Calculations on In4Se3S [P3m1] with HSE06 yield a theoretical smallest direct gap of 1.174 eV.
With PBEsol, we obtain for CdSnAl4O8 [C2/m] a volume per atom of 11.1 Å³ per atom.
With PBEsol, we obtain for Mn2IrCo [C2/m] (at 7.5 GPa) (remark: not the ground state) a DOS near EF (about ±0.2 eV) of 1.439 states/eV per atom, a mean carrier speed at the Fermi energy of 2.891 10⁵ m/s, a spin polarisation near the Fermi level of -9.07 % and a maximum atom-resolved spin moment of 0.333 μB.
With PBEsol, we obtain for CaB2PtO6 [R-3] (remark: doubtful) an electron effective mass m* of 2.90 m0.
Calculations on Cs2LiScCl6 [R-3m] (+2.4% biaxial strain in the (10-10) plane) with PBEsol yield an ε⊥ (normal to the (10-10) plane) of -1.464 %.
Calculations on Zr2CSn MAX phase (+0.75% isotropic strain within the (0001) plane) with PBEsol yield a DOS near EF (about ±0.2 eV) of 0.390 states/eV per atom, a strain energy per atom of 1.333 meV atom⁻¹ and an average in-plane normal stress (+ tensile, − compressive) of 1.797 GPa.
Calculations on Fe2PtPd [Pmmm] with PW91 yield a DOS near EF (about ±0.2 eV) of 0.636 states/eV per atom, a mean carrier speed at the Fermi energy of 4.469 10⁵ m/s, a spin polarisation near the Fermi level of -45.93 % and a maximum atom-resolved spin moment of 2.887 μB.
Calculations on Rb3PBr6 [Fm-3m] with vdW-DF-cx yield a volume per atom of 36.3 Å³ per atom.
With PBE, we obtain for rubidium auride (RbAu) [Pm-3m] (+1.5% isotropic strain within the (001) plane) a total (electronic + ionic) dielectric constant of 10.2.
Calculations on a sheet of GeBiSbS4 with HSE06@PBE yield an ionization potential of 6.26 eV.
With PBEsol, we obtain for ZrTaSi2 [Pmmm] a DOS near EF (about ±0.2 eV) of 0.517 states/eV per atom and a mean carrier speed at the Fermi energy of 5.761 10⁵ m/s.
With r2SCAN, we obtain for TaGeSi [P4/mmm] a DOS near EF (about ±0.2 eV) of 0.249 states/eV per atom.
With r2SCAN, we obtain for ZrGeSi2O8 [C2/m] (+1.6% isotropic strain within the (001) plane) a directionally averaged hole effective mass (harmonic mean) of 1.550 m0, a strain energy per atom of 6.117 meV atom⁻¹ and an average in-plane normal stress (+ tensile, − compressive) of 6.819 GPa.
Calculations on LaCo2F8 [I-42m] with PBE+U yield a ΔHf of -3.03 eV per atom.
Calculations on K3NbO8 [I-42m] with MACE-MPA-0 (machine-learned potential) yield a volume per atom of 16.3 Å³ per atom.
With rVV10, we obtain for Hf3SnS8 [P-3m1] (remark: without LO-TO splitting) a highest Γ-point phonon frequency of 341 cm-1.